Crystal; Symmetry; System; Method; Remark; Isotropic ⁹¹Zr hyperfine coupling a [MHz]
monoclinic zirconium(IV) oxide; No. 14; N_i center, charge -2, spin 1/2, about C1 symmetry, nucleus: Zr with 7 O at 2.10 to 2.44 Å and 1 N at 2.17 Å, 2.17 Å from the atom with the most spin; DD-PBE0 on HSE06 geometries; "this charge is never the stable one; the isotropic part is numerically unsure by about 3 MHz; the isotropic part lacks core polarization"; 6.76